Simulation summary

Crystal  Space group  System  Theory  Result
sarcopside-type Ni<sub>3</sub>P<sub>2</sub>O<sub>8</sub>  P2<sub>1</sub>/c, No. 14  [010] axis strained uniaxially by +1%  DFT-PBEsol  magnetization M 0.46 μB/atom
CoPdNi2Si8  Cm  +0.8% biaxial strain in the (001) plane  DFT-PBEsol  volume per atom 13.6 Å³/atom